DFT results

| formula | system | method | remark | result |
|---|---|---|---|---|
| wurtzite aluminium nitride | vacancy on the N sublattice paired with a Ca-on-Al substitution, charge -1, spin 1/2, about C1 symmetry, nucleus: Al with 4 N at 1.89 to 1.91 Å, 3.02 Å from the atom with the most spin | HSE06 | - | quadrupole coupling constant C$_{Q}$(²⁷Al) 1.70 MHz; EFG asymmetry (V$_{xx}$ − V$_{yy}$)/V$_{zz}$ 0.53; local spin population from Voronoi analysis 0.008 electrons; s-orbital spin population in the atom's PAW sphere 0.001 electrons; N$_{p}$↑ − N$_{p}$↓ in the atom's PAW sphere 0.002 electrons; integrated d spin density inside the atomic PAW sphere 0.001 electrons |
| alpha-aluminum(III) oxide | Ca-on-Al substitution, charge +2, spin 3/2, about C3 symmetry, nucleus: Al with 6 O at 1.85 to 1.97 Å, 1.88 Å from the atom with the most spin, mean of 3 alike | r2SCAN on HSE06 geometries | the ground state is unsure | quadrupole coupling constant C$_{Q}$(²⁷Al) -1.05 MHz; local spin population from Voronoi analysis -0.004 electrons |